DFT results

[DFT-LDA] BaCaZn in C2/m, (010) surface, 6.7 Å film (remark: doubtful: it includes the strain energy of another functional's geometry): surface energy γ = 0.80 J/m²
[DFT (PBEsol)] HgZn₃S₄ in P3m1, (11-20) surface plane, 7.7 Å thick film: surface energy γ = 0.36 J/m²
[HSE06 hybrid DFT] Rb₂PdF₆ in Fm-3m, (111) surface plane, 9.9 Å thick film: surface energy γ = 0.09 J/m²
[SevenNet-0 (machine-learned potential)] SrBeAsH in P3m1, (11-20) surface, 9.9 Å film: surface energy γ = 0.54 J/m²